Calculated properties

Within HSE06, a BaMg2FeH8(10-10) slab (space group P-3m1) (film thickness 7.8 Å) is found to have a surface energy of 0.46 J/m2.
Within PET-OMat-S (machine-learned potential), a Ba2NiP(11-20) slab (space group R3m) (film thickness 8.2 Å) is found to have a surface energy of 0.37 J/m2.
The (110) surface of RaPo (space group Fm-3m) (12.9 Å film) was studied in HSE06, where its surface energy equals 0.47 J/m2.
a Sc2NiIn2Sn4(100) slab (space group Cmmm) (film thickness 8.5 Å) was studied in r²SCAN+rVV10 (remark: doubtful: it includes the strain energy of another functional's geometry), where its surface energy equals 1.13 J/m2.
an Y3Sc2InN6(100) slab (space group C2/m) (film thickness 15.0 Å) was studied in TM (remark: doubtful: it includes the strain energy of another functional's geometry), where its surface energy equals 2.66 J/m2.
The (110) surface of Y2HfP3 (space group I4/mmm) (13.6 Å film) was studied in rev-vdW-DF2 (remark: doubtful: it includes the strain energy of another functional's geometry), where its surface energy equals 0.91 J/m2.
The (010) surface of Ca2CdSb2 (space group Cmc21) (8.6 Å film) was studied in PBEsol, where its surface energy equals 0.62 J/m2.
Within PET-OMat-S+D3(BJ) (machine-learned potential), a MgBe2Te3(010) slab (space group Cc) (film thickness 18.9 Å) is found to have a surface energy of 0.57 J/m2.
Within HSE12s, the (001) surface of TiNb4C4 (space group I4/m) (6.7 Å film) (remark: doubtful: it includes the strain energy of another functional's geometry) is found to have a surface energy of 1.89 J/m2.
Within r²SCAN+SOC, the (11-20) surface of IrF3 (space group R-3c) (4.9 Å film) (remark: doubtful: it includes the strain energy of another functional's geometry) is found to have a surface energy of 1.31 J/m2.
Within MS-PBEl, the (100) surface of MgRh2Zn2 (space group P4/mbm) (13.8 Å film) (remark: doubtful: it includes the strain energy of another functional's geometry) is found to have a surface energy of 1.57 J/m2.
Within PBEsol, a Sr2AsCl(11-20) slab (space group R-3m) (film thickness 4.5 Å) is found to have a surface energy of 0.62 J/m2.
Within r²SCAN, a Co2CuAl3(110) slab (space group P4/mmm) (film thickness 10.0 Å) is found to have a surface energy of 1.83 J/m2.
The (001) surface of ScZnSn (space group Pnma) (12.3 Å film) was studied in r²SCAN, where its surface energy equals 1.03 J/m2.
a Sr2CdO3(10-10) slab (space group P-3m1) (film thickness 6.1 Å) was studied in PBEsol (remark: doubtful: the cells may differ in a second way, such as a distortion that only some of them made, so their differences needn't come from the stated change), where its surface energy equals 1.14 J/m2.
Within r²SCAN, a BaSbO2Cl(100) slab (space group Cmcm) (film thickness 11.6 Å) is found to have a surface energy of 0.84 J/m2.
an InGaBi2(110) slab (space group I-42d) (film thickness 9.2 Å) was studied in PET-MAD-S 1.6 (machine-learned potential), where its surface energy equals 0.37 J/m2.
a Cs2BiF6(10-10) slab (space group P-3m1) (film thickness 5.6 Å) was studied in PBEsol, where its surface energy equals 0.15 J/m2.
a Zr2ZnIn(110) slab (space group Pmmm) (film thickness 7.4 Å) was studied in PET-OMAD-S (machine-learned potential), where its surface energy equals 1.47 J/m2.
a Nb3SiN(110) slab (space group Cmcm) (film thickness 9.4 Å) was studied in HSE06 (remark: doubtful: it includes the strain energy of another functional's geometry), where its surface energy equals 2.54 J/m2.
a Rh2Si(001) slab (space group Pnma) (film thickness 11.1 Å) was studied in HSE06 (remark: doubtful: it includes the strain energy of another functional's geometry), where its surface energy equals 2.32 J/m2.
Within PBEsol, a Hf2Sn(001) slab (space group I4/mmm) (film thickness 9.6 Å) is found to have a surface energy of 2.74 J/m2.
a Sc2BiO2(101) slab (space group I4/mmm) (film thickness 7.0 Å) was studied in r²SCAN, where its surface energy equals 0.96 J/m2.
The (100) surface of Ba5Se4Te (space group Immm) (4.7 Å film) was studied in HSE06, where its surface energy equals 0.45 J/m2.
Within r²SCAN, a CoAsTe(001) slab (space group P2_13) (film thickness 14.8 Å) is found to have a surface energy of 0.86 J/m2.
The (100) surface of Sr2NiH5 (space group I4mm) (10.3 Å film) was studied in r²SCAN, where its surface energy equals 0.78 J/m2.
Within r²SCAN+SOC, a MgZr3Pt2PdAl2(010) slab (space group Amm2) (film thickness 18.6 Å) is found to have a surface energy of 2.15 J/m2.
Within LDA, a FeTi2Si2(010) slab (space group C2/m) (film thickness 3.7 Å) (remark: doubtful: it includes the strain energy of another functional's geometry) is found to have a surface energy of 2.66 J/m2.
a BaSbAs(010) slab (space group P2_1/m) (film thickness 8.5 Å) was studied in PBEsol, where its surface energy equals 0.44 J/m2.
a LaCoC(010) slab (space group P2_1/c) (film thickness 9.4 Å) was studied in HSE12s+SOC (remark: doubtful: it includes the strain energy of another functional's geometry), where its surface energy equals 1.09 J/m2.
an AlB2-type molybdenum diboride(11-20) slab (film thickness 4.5 Å) was studied in LDA (remark: doubtful: it includes the strain energy of another functional's geometry), where its surface energy equals 2.95 J/m2.
a Cs2TaBr6(110) slab (space group Fm-3m) (film thickness 15.1 Å) was studied in r²SCAN, where its surface energy equals 0.11 J/m2.